{"formula": "RuCo₃NiAg₃", "sg": "No. 1", "xc": "DFT (r2SCAN)", "remark": "doubtful", "RuCo₄Ag₃–RuNi₄Ag₃ mixing energy (Cm endmembers as reference) [meV/atom]": 1.714}